Computed values

m-HfO₂, N–H defect pair (Nᵢ–Hᵢ), total spin moment of 0 μB in the +2 charge state and 1 μB in the +1 charge state, with a metastable structure in the +2 charge state; DD-r2SCAN (remark: a lower electronic state was found; one charge is never the lowest (negative U); from an extrapolated curve; such values missed their lab check); relaxation energy (charge +1, from the geometry of charge +2) 5.07 eV